Relaxed structures from a DFT study of Nb at the Σ3 (112)[1-10] symmetric tilt grain boundary in fcc Cu

They can include metastable forms and reference structures, such as a clean host or a free molecule. Learned potentials proposed many of the starting structures, and made any amorphous part.

A periodic cell (Cu231Nb), relaxed in r2SCAN with the first 20 atoms held:
232
Lattice="5.0567 6.1932 0 -5.0567 6.1932 0 0 0 42.5377" pbc="T T T"
Cu 0 0.061 0.922
Cu -1.264 4.151 0.874
Cu 1.264 4.15 0.874
Cu -2.528 6.254 0.922
Cu 0 6.254 0.922
Cu 2.528 6.254 0.922
Cu -1.264 10.344 0.874
Cu 1.264 10.344 0.874
Cu -2.529 3.63 40.982
Cu 0 3.63 40.982
Cu 2.529 3.63 40.982
Cu 0 9.823 40.982
Cu -3.793 5.758 41.424
Cu -1.264 5.758 41.424
Cu 1.264 5.758 41.424
Cu 3.793 5.758 41.424
Cu -1.264 1.926 42.401
Cu 1.264 1.926 42.401
Cu -1.264 8.119 42.401
Cu 1.264 8.119 42.401
Cu 0.001 2.338 2.019
Cu -2.527 8.531 2.02
Cu 0.002 8.531 2.019
Cu 2.53 8.531 2.02
Cu -3.791 6.607 2.962
Cu -1.262 6.607 2.962
Cu 1.266 6.607 2.962
Cu 3.795 6.606 2.961
Cu -2.525 4.523 3.207
Cu 0.003 4.523 3.209
Cu 2.532 4.523 3.209
Cu 0.003 10.716 3.209
Cu -1.261 2.583 4.198
Cu 1.267 2.583 4.197
Cu -1.261 8.777 4.198
Cu 1.267 8.777 4.198
Cu 0.002 0.554 5.03
Cu -2.526 6.748 5.03
Cu 0.002 6.748 5.03
Cu 2.53 6.748 5.028
Cu -3.791 4.684 5.523
Cu -1.263 4.684 5.523
Cu 1.266 4.684 5.525
Cu 3.794 4.684 5.526
Cu 0.001 2.664 6.381
Cu -2.527 8.857 6.38
Cu 0.001 8.857 6.381
Cu 2.53 8.857 6.381
Cu -3.792 6.795 7.148
Cu -1.264 6.795 7.148
Cu 1.266 6.794 7.146
Cu 3.792 6.795 7.146
Cu -2.53 4.738 7.773
Cu -0.002 4.738 7.773
Cu 2.527 4.738 7.775
Cu -0.001 10.931 7.774
Cu -1.266 2.693 8.563
Cu 1.263 2.693 8.563
Cu -1.266 8.887 8.563
Cu 1.263 8.886 8.563
Cu -0.004 0.631 9.301
Cu -2.531 6.825 9.304
Cu -0.001 6.825 9.3
Cu 2.526 6.826 9.304
Cu -3.795 4.77 9.986
Cu -1.269 4.77 9.985
Cu 1.26 4.77 9.985
Cu 3.789 4.77 9.986
Cu -0.004 2.718 10.746
Cu -2.532 8.912 10.748
Cu -0.003 8.911 10.746
Cu 2.525 8.912 10.748
Cu -3.801 6.854 11.474
Cu -1.266 6.854 11.474
Cu 1.26 6.854 11.478
Cu 3.788 6.855 11.478
Cu -2.534 4.798 12.18
Cu -0.005 4.795 12.177
Cu 2.523 4.798 12.177
Cu -0.006 10.989 12.177
Cu -1.27 2.743 12.938
Cu 1.258 2.743 12.938
Cu -1.27 8.937 12.938
Cu 1.258 8.937 12.937
Cu -2.535 6.88 13.643
Cu -0.008 0.686 13.658
Cu -0.005 6.879 13.657
Cu 2.522 6.881 13.657
Cu -3.803 4.821 14.361
Cu -1.27 4.821 14.361
Cu 1.257 4.822 14.36
Cu 3.784 4.822 14.361
Cu -0.008 2.765 15.139
Cu -2.537 8.963 15.14
Cu -0.008 8.958 15.139
Cu 2.52 8.961 15.138
Cu -3.794 6.909 15.822
Cu -1.28 6.91 15.822
Cu 1.258 6.91 15.837
Cu 3.781 6.91 15.837
Cu -2.538 4.843 16.529
Cu -0.009 4.844 16.53
Cu 2.519 4.85 16.535
Cu -0.01 11.037 16.53
Cu -1.277 2.794 17.366
Cu 1.254 2.8 17.361
Cu -1.275 8.993 17.361
Cu 1.256 8.988 17.365
Cu 0.006 0.745 17.973
Cu -2.539 6.946 17.994
Cu -0.027 6.939 17.973
Cu 2.518 6.946 18.011
Cu -3.797 4.873 18.689
Cu -1.281 4.873 18.689
Cu 1.25 4.872 18.689
Cu 3.785 4.872 18.689
Cu -0.017 2.85 19.634
Cu -0.007 9.045 19.634
Cu 2.516 9.04 19.69
Cu -2.541 9.058 19.652
Cu -3.783 6.928 20.134
Cu -1.295 6.929 20.134
Cu 1.202 6.903 20.105
Cu 3.832 6.902 20.104
Cu -1.292 4.634 21.078
Cu 1.217 4.552 21.076
Cu -1.246 10.744 21.077
Cu 1.262 10.826 21.079
Cu -1.214 2.426 21.985
Cu 1.276 2.35 22.042
Cu -1.305 8.544 22.043
Cu 1.185 8.618 21.987
Cu 0.034 0.254 22.253
Cu -2.542 6.43 22.274
Cu -0.06 6.448 22.254
Nb 2.517 6.455 22.279
Cu -2.543 4.124 23.262
Cu 2.513 4.078 23.318
Cu 0.009 4.171 23.271
Cu -0.039 10.364 23.271
Cu -0.024 1.924 24.322
Cu -3.809 6 24.336
Cu -1.277 6 24.336
Cu -0.007 8.118 24.323
Cu 1.228 6.008 24.42
Cu 3.8 6.006 24.422
Cu -2.544 8.073 24.419
Cu 2.514 8.132 24.405
Cu -1.271 3.782 25.468
Cu 1.241 3.759 25.482
Cu -1.272 9.951 25.483
Cu 1.241 9.975 25.467
Cu -2.543 5.744 26.382
Cu -0.039 5.738 26.426
Cu 2.514 5.73 26.422
Cu 0.01 11.931 26.428
Cu -1.276 1.631 26.73
Cu 1.249 1.631 26.74
Cu -1.278 7.824 26.742
Cu 1.247 7.824 26.73
Cu -2.543 3.618 27.662
Cu -0.016 3.616 27.672
Cu 2.514 3.617 27.681
Cu -0.013 9.809 27.672
Cu -3.791 5.689 28.494
Cu -1.292 5.688 28.493
Cu 1.245 5.686 28.488
Cu 3.785 5.686 28.488
Cu -0.01 1.562 29.043
Cu -2.54 7.758 29.048
Cu -0.013 7.755 29.043
Cu 2.516 7.75 29.035
Cu -1.278 3.608 29.861
Cu 1.25 3.609 29.869
Cu -1.274 9.802 29.868
Cu 1.254 9.802 29.86
Cu -2.539 5.687 30.636
Cu -0.013 5.687 30.62
Cu 2.517 5.684 30.62
Cu -0.009 11.88 30.621
Cu 1.255 1.559 31.282
Cu -1.273 7.752 31.282
Cu 1.256 7.751 31.275
Cu 3.783 7.751 31.276
Cu -2.537 3.62 32.051
Cu -0.01 3.62 32.054
Cu 2.519 3.618 32.056
Cu -0.007 9.813 32.054
Cu -3.803 5.691 32.793
Cu -1.269 5.691 32.793
Cu 1.256 5.692 32.786
Cu 3.784 5.691 32.787
Cu -0.007 1.566 33.483
Cu -2.535 7.758 33.487
Cu -0.006 7.758 33.483
Cu 2.522 7.759 33.483
Cu -1.272 3.631 34.248
Cu 1.258 3.631 34.248
Cu -1.27 9.824 34.248
Cu 1.259 9.824 34.247
Cu -2.534 5.698 34.967
Cu -0.004 5.699 34.968
Cu 2.523 5.7 34.966
Cu -0.007 11.892 34.969
Cu -1.268 1.576 35.674
Cu 1.26 1.576 35.675
Cu -1.268 7.769 35.675
Cu 1.26 7.769 35.674
Cu -2.532 3.642 36.453
Cu -0.004 3.643 36.452
Cu 2.525 3.642 36.452
Cu -0.003 9.836 36.452
Cu -3.795 5.705 37.144
Cu -1.267 5.705 37.144
Cu 1.262 5.705 37.145
Cu 3.789 5.705 37.145
Cu -0.002 1.587 37.852
Cu -2.53 7.78 37.852
Cu -0.002 7.78 37.852
Cu 2.527 7.779 37.851
Cu -1.265 3.653 38.678
Cu 1.263 3.653 38.678
Cu -1.265 9.846 38.677
Cu 1.264 9.846 38.678
Cu -2.529 5.707 39.307
Cu -0.001 5.708 39.307
Cu 2.528 5.707 39.308
Cu 0 11.901 39.307
Cu -1.264 1.599 40.013
Cu 1.265 1.599 40.014
Cu -1.264 7.792 40.014
Cu 1.265 7.792 40.013

A slab (Cu231Nb), relaxed in r2SCAN with the first 20 atoms held:
232
Lattice="5.0567 6.1932 0 -5.0567 6.1932 0 0 0 54.39" pbc="T T F"
Cu -2.526 3.67 26.237
Cu 0.003 3.67 26.237
Cu 2.531 3.67 26.237
Cu 0.003 9.863 26.237
Cu -3.79 5.796 26.675
Cu -1.262 5.796 26.675
Cu 1.267 5.796 26.675
Cu 3.795 5.796 26.675
Cu -1.262 1.969 27.656
Cu 1.267 1.969 27.656
Cu -1.262 8.162 27.656
Cu 1.267 8.162 27.656
Cu 0.003 0.103 28.703
Cu -1.262 4.193 28.675
Cu 1.267 4.193 28.675
Cu -2.526 6.297 28.703
Cu 0.003 6.297 28.703
Cu 2.531 6.297 28.703
Cu -1.262 10.386 28.675
Cu 1.267 10.386 28.675
Cu -1.278 3.776 6.472
Cu 1.251 3.776 6.472
Cu -1.278 9.97 6.472
Cu 1.251 9.97 6.472
Cu -2.542 5.803 7.1
Cu -0.014 5.803 7.1
Cu 2.515 5.803 7.1
Cu -0.014 11.996 7.1
Cu -1.278 1.653 7.755
Cu 1.25 1.653 7.755
Cu -1.278 7.846 7.755
Cu 1.25 7.846 7.755
Cu -2.542 3.705 8.555
Cu -0.014 3.705 8.555
Cu 2.514 3.705 8.555
Cu -0.014 9.898 8.555
Cu -3.806 5.805 9.268
Cu -1.278 5.805 9.268
Cu 1.25 5.805 9.268
Cu 3.779 5.805 9.268
Cu -0.013 1.669 9.986
Cu -2.541 7.862 9.986
Cu -0.013 7.862 9.986
Cu 2.515 7.862 9.986
Cu -1.276 3.738 10.725
Cu 1.252 3.738 10.725
Cu -1.276 9.931 10.725
Cu 1.252 9.931 10.725
Cu -2.539 5.802 11.454
Cu -0.011 5.802 11.454
Cu 2.518 5.802 11.455
Cu -0.011 11.995 11.454
Cu -1.274 1.671 12.179
Cu 1.254 1.671 12.18
Cu -1.274 7.865 12.18
Cu 1.254 7.865 12.179
Cu -2.538 3.735 12.914
Cu -0.01 3.735 12.914
Cu 2.518 3.735 12.914
Cu -0.01 9.928 12.914
Cu -3.802 5.799 13.646
Cu -1.274 5.799 13.646
Cu 1.255 5.799 13.646
Cu 3.783 5.799 13.646
Cu -0.008 1.669 14.372
Cu -2.537 7.862 14.372
Cu -0.008 7.862 14.372
Cu 2.52 7.862 14.372
Cu -1.271 3.732 15.103
Cu 1.257 3.732 15.103
Cu -1.271 9.925 15.103
Cu 1.257 9.925 15.103
Cu -2.535 5.794 15.834
Cu -0.006 5.794 15.834
Cu 2.522 5.794 15.834
Cu -0.006 11.988 15.834
Cu -1.27 1.665 16.561
Cu 1.258 1.665 16.56
Cu -1.27 7.858 16.56
Cu 1.258 7.858 16.561
Cu -2.534 3.728 17.297
Cu -0.005 3.728 17.297
Cu 2.523 3.728 17.296
Cu -0.006 9.921 17.297
Cu -3.797 5.789 18.024
Cu -1.268 5.789 18.024
Cu 1.26 5.789 18.023
Cu 3.788 5.789 18.023
Cu -0.003 1.661 18.746
Cu -2.531 7.854 18.746
Cu -0.003 7.854 18.746
Cu 2.525 7.854 18.746
Cu -1.267 3.724 19.495
Cu 1.262 3.724 19.495
Cu -1.267 9.917 19.495
Cu 1.262 9.917 19.495
Cu -2.53 5.784 20.211
Cu -0.002 5.784 20.211
Cu 2.526 5.784 20.211
Cu -0.002 11.978 20.211
Cu -1.265 1.657 20.929
Cu 1.263 1.657 20.929
Cu 1.263 7.85 20.929
Cu -1.265 7.85 20.929
Cu -2.529 3.718 21.702
Cu 0 3.718 21.702
Cu 2.528 3.718 21.702
Cu -0.001 9.911 21.702
Cu -3.792 5.775 22.392
Cu -1.264 5.775 22.392
Cu 1.265 5.775 22.392
Cu 3.793 5.775 22.392
Cu 0.001 1.653 23.104
Cu -2.527 7.846 23.105
Cu 0.001 7.846 23.105
Cu 2.53 7.846 23.104
Cu -1.262 3.712 23.931
Cu 1.266 3.712 23.931
Cu -1.262 9.905 23.931
Cu 1.266 9.905 23.931
Cu -2.526 5.763 24.556
Cu 0.003 5.763 24.555
Cu 2.531 5.763 24.555
Cu 0.002 11.956 24.556
Cu -1.261 1.648 25.266
Cu 1.268 1.648 25.266
Cu -1.261 7.841 25.266
Cu 1.268 7.842 25.266
Cu 0.004 2.362 29.82
Cu -2.525 8.556 29.82
Cu 0.004 8.556 29.82
Cu 2.532 8.556 29.819
Cu -3.788 6.603 30.742
Cu -1.261 6.603 30.741
Cu 1.268 6.603 30.742
Cu 3.796 6.603 30.742
Cu -2.523 4.519 31.047
Cu 0.006 4.519 31.044
Cu 2.533 4.519 31.046
Cu 0.004 10.712 31.044
Cu -1.26 2.547 32.006
Cu 1.268 2.548 32.008
Cu -1.259 8.741 32.008
Cu 1.269 8.741 32.006
Cu 0.004 0.491 32.818
Cu -2.525 6.684 32.821
Cu 0.003 6.684 32.819
Cu 2.532 6.684 32.821
Cu -1.26 4.62 33.36
Cu 1.267 4.62 33.363
Cu -1.262 10.814 33.363
Cu 1.265 10.814 33.36
Cu 0.001 2.583 34.195
Cu -2.526 8.776 34.196
Cu 0.004 8.776 34.195
Cu 2.531 8.775 34.196
Cu -3.792 6.704 34.953
Cu -1.263 6.705 34.953
Cu 1.263 6.703 34.95
Cu 3.796 6.703 34.95
Cu -2.529 4.642 35.6
Cu -0.001 4.643 35.606
Cu 2.528 4.643 35.608
Cu 0 10.835 35.607
Cu -1.265 2.587 36.384
Cu 1.263 2.588 36.381
Cu -1.264 8.781 36.381
Cu 1.264 8.78 36.384
Cu -0.002 0.519 37.121
Cu -2.53 6.71 37.119
Cu -0.003 6.713 37.121
Cu 2.526 6.711 37.109
Cu -3.796 4.652 37.817
Cu -1.268 4.651 37.817
Cu 1.261 4.651 37.821
Cu 3.789 4.651 37.821
Cu -0.001 2.591 38.571
Cu -2.532 8.782 38.566
Cu -0.005 8.784 38.57
Cu 2.525 8.785 38.569
Cu -3.797 6.719 39.302
Cu -1.268 6.72 39.301
Cu 1.267 6.719 39.292
Cu 3.782 6.719 39.292
Cu 2.523 4.65 40.024
Cu -2.533 4.657 40.016
Cu -0.004 4.657 40.019
Cu -0.007 10.85 40.02
Cu -1.27 2.595 40.753
Cu 1.261 2.596 40.764
Cu -1.272 8.789 40.764
Cu 1.259 8.789 40.753
Cu -0.019 0.532 41.473
Cu -2.535 6.723 41.483
Cu 0.005 6.725 41.473
Cu 2.521 6.712 41.484
Cu -3.8 4.659 42.21
Cu -1.274 4.659 42.21
Cu 1.25 4.66 42.228
Cu 3.789 4.661 42.227
Cu -0.019 2.602 42.949
Cu 0.002 8.796 42.949
Cu 2.52 8.772 42.936
Cu -2.537 8.796 42.96
Cu -3.815 6.73 43.653
Cu -1.258 6.731 43.652
Cu 1.26 6.721 43.68
Cu 3.78 6.721 43.681
Cu -2.538 4.621 44.404
Cu -0.035 4.668 44.426
Cu 2.518 4.655 44.42
Cu 0.016 10.862 44.426
Cu 1.228 2.629 45.136
Cu -1.247 8.824 45.135
Cu -1.279 2.58 45.151
Cu 1.26 8.772 45.15
Cu -0.054 0.457 45.883
Cu 0.04 6.65 45.883
Cu 2.521 6.665 45.858
Nb -2.535 6.712 45.983
Cu -1.247 4.56 46.722
Cu 1.269 4.594 46.673
Cu -1.285 10.787 46.672
Cu 1.231 10.753 46.722
Cu 0.022 2.493 47.323
Cu -0.038 8.687 47.322
Cu 2.521 8.734 47.334
Cu -2.536 8.8 47.49
Cu 1.287 6.694 47.966
Cu 3.756 6.692 47.966
Cu -3.817 6.675 48.14
Cu -1.253 6.676 48.139

A slab (Cu231Nb), relaxed in r2SCAN with the first 20 atoms held:
232
Lattice="5.0567 6.1932 0 -5.0567 6.1932 0 0 0 54.39" pbc="T T F"
Cu -2.526 3.67 26.237
Cu 0.003 3.67 26.237
Cu 2.531 3.67 26.237
Cu 0.003 9.863 26.237
Cu -3.79 5.796 26.675
Cu -1.262 5.796 26.675
Cu 1.267 5.796 26.675
Cu 3.795 5.796 26.675
Cu -1.262 1.969 27.656
Cu 1.267 1.969 27.656
Cu -1.262 8.162 27.656
Cu 1.267 8.162 27.656
Cu 0.003 0.103 28.703
Cu -1.262 4.193 28.675
Cu 1.267 4.193 28.675
Cu -2.526 6.297 28.703
Cu 0.003 6.297 28.703
Cu 2.531 6.297 28.703
Cu -1.262 10.386 28.675
Cu 1.267 10.386 28.675
Cu -1.276 3.773 6.472
Cu 1.252 3.773 6.472
Cu -1.276 9.966 6.472
Cu 1.252 9.966 6.472
Cu -2.541 5.8 7.1
Cu -0.012 5.8 7.1
Cu 2.516 5.8 7.1
Cu -0.012 11.993 7.1
Cu -1.277 1.65 7.755
Cu 1.251 1.65 7.755
Cu -1.277 7.844 7.755
Cu 1.251 7.844 7.755
Cu -2.541 3.702 8.555
Cu -0.013 3.702 8.555
Cu 2.515 3.702 8.555
Cu -0.013 9.895 8.555
Cu -3.805 5.802 9.267
Cu -1.277 5.802 9.267
Cu 1.251 5.802 9.267
Cu 3.78 5.802 9.267
Cu -0.012 1.666 9.986
Cu -2.54 7.859 9.986
Cu -0.012 7.859 9.986
Cu 2.517 7.859 9.986
Cu -1.275 3.735 10.724
Cu 1.253 3.735 10.724
Cu -1.275 9.928 10.724
Cu 1.253 9.928 10.724
Cu -2.538 5.799 11.454
Cu -0.01 5.799 11.454
Cu 2.519 5.799 11.454
Cu -0.01 11.992 11.454
Cu -1.273 1.669 12.179
Cu 1.255 1.669 12.179
Cu -1.273 7.862 12.179
Cu 1.255 7.862 12.179
Cu -2.538 3.732 12.913
Cu -0.009 3.732 12.913
Cu 2.519 3.732 12.913
Cu -0.009 9.926 12.913
Cu -3.801 5.797 13.645
Cu -1.273 5.797 13.645
Cu 1.256 5.797 13.645
Cu 3.784 5.797 13.645
Cu -0.007 1.667 14.372
Cu -2.536 7.86 14.372
Cu -0.007 7.86 14.372
Cu 2.521 7.86 14.372
Cu -1.271 3.729 15.102
Cu 1.258 3.73 15.102
Cu -1.271 9.923 15.102
Cu 1.258 9.923 15.102
Cu -2.534 5.792 15.833
Cu -0.006 5.792 15.833
Cu 2.523 5.792 15.834
Cu -0.006 11.986 15.834
Cu -1.269 1.663 16.56
Cu 1.259 1.663 16.56
Cu -1.269 7.856 16.56
Cu 1.259 7.856 16.56
Cu -2.533 3.726 17.296
Cu -0.005 3.726 17.296
Cu 2.524 3.726 17.296
Cu -0.005 9.919 17.296
Cu -3.796 5.787 18.023
Cu -1.268 5.788 18.023
Cu 1.261 5.787 18.023
Cu 3.789 5.788 18.023
Cu -0.003 1.659 18.746
Cu -2.531 7.853 18.746
Cu -0.002 7.853 18.746
Cu 2.526 7.853 18.746
Cu -1.266 3.722 19.495
Cu 1.262 3.722 19.495
Cu -1.266 9.915 19.495
Cu 1.262 9.915 19.495
Cu -2.53 5.783 20.21
Cu -0.001 5.783 20.21
Cu 2.527 5.783 20.211
Cu -0.002 11.976 20.211
Cu -1.265 1.656 20.929
Cu 1.263 1.656 20.929
Cu -1.265 7.849 20.929
Cu 1.263 7.849 20.929
Cu -2.529 3.717 21.702
Cu 0 3.717 21.702
Cu 2.528 3.717 21.702
Cu 0 9.91 21.702
Cu -3.792 5.774 22.392
Cu -1.263 5.774 22.391
Cu 1.265 5.774 22.392
Cu 3.793 5.774 22.392
Cu 0.001 1.652 23.105
Cu -2.527 7.845 23.104
Cu 0.002 7.845 23.104
Cu 2.53 7.845 23.105
Cu -1.262 3.711 23.931
Cu 1.266 3.711 23.931
Cu -1.262 9.904 23.931
Cu 1.266 9.904 23.931
Cu -2.526 5.763 24.555
Cu 0.002 5.763 24.555
Cu 2.531 5.763 24.555
Cu 0.003 11.956 24.555
Cu -1.26 1.648 25.266
Cu 1.268 1.648 25.266
Cu -1.26 7.841 25.266
Cu 1.268 7.841 25.266
Cu 0.004 2.363 29.82
Cu -2.524 8.556 29.819
Cu 0.003 8.556 29.819
Cu 2.533 8.556 29.82
Cu -3.789 6.604 30.742
Cu -1.26 6.604 30.743
Cu 1.269 6.604 30.742
Cu 3.797 6.604 30.742
Cu -2.523 4.52 31.043
Cu 0.005 4.52 31.042
Cu 2.534 4.52 31.043
Cu 0.005 10.713 31.044
Cu -1.259 2.55 32.008
Cu 1.27 2.55 32.005
Cu -1.259 8.743 32.007
Cu 1.268 8.743 32.005
Cu 0.003 0.493 32.82
Cu -2.525 6.686 32.819
Cu 0.005 6.686 32.819
Cu 2.533 6.686 32.82
Cu -1.261 4.623 33.361
Cu 1.267 4.623 33.359
Cu -1.261 10.816 33.361
Cu 1.268 10.816 33.359
Cu 0.005 2.585 34.193
Cu -2.526 8.778 34.195
Cu 0.003 8.778 34.195
Cu 2.529 8.778 34.193
Cu -1.262 6.706 34.948
Cu -3.791 6.706 34.952
Cu 1.266 6.706 34.952
Cu 3.794 6.707 34.953
Cu -2.528 4.646 35.605
Cu 0.001 4.646 35.605
Cu 2.528 4.646 35.604
Cu 0.001 10.839 35.604
Cu -1.264 2.59 36.372
Cu 1.265 2.591 36.382
Cu -1.264 8.783 36.379
Cu 1.263 8.784 36.382
Cu -0.001 0.522 37.12
Cu -2.529 6.716 37.118
Cu -0.002 6.716 37.117
Cu 2.527 6.715 37.12
Cu -3.796 4.655 37.82
Cu -1.266 4.656 37.816
Cu 1.263 4.655 37.819
Cu 3.79 4.653 37.816
Cu -0.007 2.594 38.558
Cu -2.529 8.788 38.568
Cu -0.003 8.788 38.568
Cu 2.531 8.788 38.558
Cu -3.797 6.722 39.302
Cu -1.267 6.723 39.3
Cu 1.263 6.722 39.301
Cu 3.789 6.715 39.303
Cu -2.532 4.661 40.014
Cu -0.004 4.661 40.015
Cu 2.526 4.66 40.025
Cu -0.006 10.853 40.026
Cu -1.269 2.586 40.744
Cu 1.252 2.6 40.74
Cu 1.267 8.793 40.74
Cu -1.269 8.793 40.755
Cu -0.003 0.534 41.497
Cu -2.534 6.727 41.485
Cu -0.006 6.727 41.485
Cu 2.519 6.727 41.497
Cu -1.271 4.646 42.197
Cu -3.792 4.669 42.213
Cu 1.251 4.669 42.214
Cu 3.786 4.672 42.227
Cu -0.013 2.596 42.938
Cu -2.544 8.802 42.932
Cu 0.003 8.802 42.931
Cu 2.528 8.79 42.937
Cu -3.786 6.744 43.686
Cu -1.271 6.687 43.67
Cu 1.244 6.744 43.685
Cu 3.785 6.73 43.694
Cu -2.528 4.63 44.408
Cu -0.014 4.631 44.409
Cu 2.498 4.688 44.415
Cu 0.015 10.882 44.415
Cu -1.271 2.575 45.143
Cu 1.206 2.567 45.156
Cu 1.31 8.761 45.155
Nb -1.271 8.79 45.279
Cu -0.026 0.476 45.892
Cu -2.582 6.604 45.884
Cu 0.043 6.605 45.884
Cu 2.542 6.669 45.892
Cu -1.27 4.596 46.666
Cu 1.284 4.569 46.658
Cu 1.233 10.762 46.657
Cu 3.787 4.68 46.82
Cu -0.014 2.57 47.338
Cu 2.531 8.763 47.339
Cu -2.565 8.776 47.504
Cu 0.026 8.777 47.502
Cu -1.27 6.723 47.92
Cu -3.829 6.693 47.967
Cu 1.29 6.694 47.968
Cu 3.787 6.804 48.038
